HSE06 on r2SCAN geometries predicts that a Zn atom (bonded to 4 O; 2.33 Å from the defect) at interstitial H (charge -1; as H on metal; nearest metals Ga at 1.8 Å, In at 2.0 Å, Zn at 2.3 Å, Ga at 2.9 Å and In at 3.2 Å) in amorphous InGaZnO4 (remark: such values missed their lab check; a learned potential made the glass; usually not the lowest form at this charge; includes a lasting rearrangement of the glass) has a quadrupole coupling C_Q of ⁶⁷Zn of -18.0 MHz.
r2SCAN+rVV10 predicts that one HF molecule in low-density non-crystalline SiO$_{2}$ (most favorable site in one cell, center to nearest glass atom 2.65 Å before insertion, shortest contact after insertion 1.71 Å for H–O, no thermal motion) (remark: the glass is a bond-switching model) has a harmonic wavenumber of the guest with the glass held still (highest mode) of 3590 cm-1, a harmonic wavenumber of the guest with the glass held still (2nd highest mode) of 750 cm-1, a harmonic wavenumber of the guest with the glass held still (3rd highest mode) of 630 cm-1, a harmonic wavenumber of the guest with the glass held still (4th highest mode) of 190 cm-1, a harmonic wavenumber of the guest with the glass held still (5th highest mode) of 80 cm-1 and a harmonic wavenumber of the guest with the glass held still (6th highest mode) of 60 cm-1.